At the r2SCAN on HSE06 geometries level, Ca on Y's site next to interstitial H in cubic Y2O3 (Ia-3) (charge -1, spin 1/2, on the Y site with 6 O at a mean 2.28 Å, about C1 symmetry) (remark: this charge is never the stable one) shows a net spin on all the Ca atoms of 0.00 electrons, a net spin on all the H atoms of 0.55 electrons, a net spin on all the O atoms of 0.44 electrons and a net spin on all the Y atoms of 0.00 electrons. At the PBEsol on HSE06 geometries level, substitutional S on the O site neighboring substitutional Ca on the Hf site in monoclinic HfO$_{2}$ (P2$_{1}$/c) (charge state +1, total spin 1/2, O site with CN = 3 (avg. O–Hf 2.08 Å), point group ≈ C1) (remark: this charge is never the stable one) shows a net spin on all the Ca atoms of 0.02 electrons, a net spin on all the Hf atoms of 0.02 electrons, a net spin on all the O atoms of 0.52 electrons and a net spin on all the S atoms of 0.44 electrons. At the r2SCAN on HSE06 geometries level, substitutional N on the O site neighboring substitutional Ca on the Zr site in baddeleyite (ZrO$_{2}$) (charge state +2, total spin 1/2, O site with CN = 3 (avg. O–Zr 2.09 Å), point group ≈ C1) shows a net spin on all the Ca atoms of 0.00 electrons, a net spin on all the N atoms of 0.63 electrons, a net spin on all the O atoms of 0.34 electrons and a net spin on all the Zr atoms of 0.02 electrons.